1. ordered CuIn₀.₅Al₀.₅Te₂(110) surface (I4̄), Te termination above CuAl, from the bulk band edges: r2SCAN+rVV10 VBM depth below vacuum 4.94 eV
2. Ba₂ZnF₆(103) surface (I4/mmm), half a plane of F termination above F and F, from the bulk band edges: r2SCAN VBM depth below vacuum 7.27 eV